PBEsol on HSE06 geometries run on β-gallium oxide (space group C2/m, No. 12), Mn_Ga center, charge 0, spin 2, on the Ga site with 6 O at a mean 2.00 Å, about C1 symmetry, nucleus: Ga with 6 O at 1.90 to 2.13 Å, 3.06 Å from the atom with the most spin finished: quadrupole coupling eQVzz/h of ⁶⁹Ga = 10.7 MHz, net spin on the atom (in its Voronoi cell) = 0.006 electrons
r2SCAN on HSE06 geometries run on wurtzite gallium nitride (space group P63mc, No. 186), B_Ga center, charge +1, spin 1/2, about C3v symmetry, nucleus: Ga with 4 N at 1.95 Å, 4.35 Å from the atom with the most spin, mean of 6 alike finished: quadrupole coupling eQVzz/h of ⁶⁹Ga = 1.45 MHz, net spin on the atom (in its Voronoi cell) = 0.001 electrons